DFT results

According to HISS, Cu2Ga2SSe3 (space group C2, monoclinic) (4 GPa) has a mean atomic volume of 20.0 Å3/atom.